GeSi$_4$ (space group C2/m), +2% uniaxial strain along [010]
functional: GGA-PBE
mean electron mass: 0.30 m_e

AlGa$_2$P$_3$ (space group Cmc2$_1$), +2.4% biaxial strain in the (100) plane
functional: GGA-PBEsol
mean electron mass: 0.34 m_e

AlGaP$_2$ (space group Cm), +1.2% uniaxial strain along [010]
functional: mBJ
mean electron mass: 0.37 m_e

BiInCs$_2$BrCl$_5$ (space group I4mm), -2.25% uniaxial strain along [001]
functional: GGA-PBE
mean electron mass: 0.26 m_e

Zn$_3$CdMg$_2$O$_6$ (space group Cm), +0.5% biaxial strain in the (001) plane
functional: GGA-PBEsol
mean electron mass: 0.18 m_e

TiHfSiGeO$_8$ (space group I$\bar{4}$m2)
functional: DFT-LDA
remark: doubtful
mean electron mass: 4.31 m_e

Zr$_4$HfO$_{10}$ (space group R$\bar{3}$m)
functional: r2SCAN+D3(BJ)-ATM
mean electron mass: 0.93 m_e

Ga$_7$P$_6$As (space group R3m), +2.25% shear strain between [0001] and [1-100]
functional: GGA-PBE
remark: doubtful
mean electron mass: 0.09 m_e

Al$_5$GaP$_3$As$_3$ (space group P3m1), +2% biaxial strain in the (0001) plane, other dimensions held
functional: DFT-LDA
mean electron mass: 0.15 m_e

InScY$_2$N$_4$ (space group Pmmm)
functional: GGA-PBE
mean electron mass: 0.20 m_e

LiCoOSe (space group R3m), at 4.5 GPa
functional: PBE+U
mean electron mass: 2.24 m_e

GaAl3O6 (space group Cm), -2% biaxial strain in the (100) plane
functional: GGA-PBE
mean electron mass: 0.35 m_e

CrLiCsO$_4$ (space group F$\bar{4}$3m)
functional: GGA-PBEsol
mean electron mass: 3.45 m_e

MgPbSSe (space group P$\bar{6}$m2)
functional: GGA-PBE
mean electron mass: 0.38 m_e

In$_2$AuLiSe$_4$ (space group I$\bar{4}$)
functional: GGA-PBEsol
mean electron mass: 0.05 m_e

Al$_3$P$_2$As (space group P3m1)
functional: GGA-PBE
mean electron mass: 0.33 m_e